DFT results

YTeH (space group P63/mmc) by DFT (LDA) => volume 18 Å³ per atom
AgLaZnIn2 (space group I4mm) by DFT (r2SCAN) => phonon-limited resistivity at 300 K 22 μΩ cm
Fr2LuAgI2Br4 (space group I4/mmm) by DFT (r2SCAN) (remark: doubtful: the cell and its end members may not have kept one structure) => energy of mixing from Fr2LuAgBr6 and Fr2LuAgI6 in the Fm-3m structure 6.584 meV/atom
Cd3HgS2Se2 (space group Pmm2) by PET-OMAD-S (machine-learned potential) => shear modulus (Hill average) 14.68 GPa, Young's modulus (Hill average) 40.43 GPa, Poisson's ratio (Hill average) 0.377, longitudinal speed of sound in a polycrystal 3.535 km/s, transverse speed of sound in a polycrystal 1.571 km/s, elastic Debye temperature 177.0 K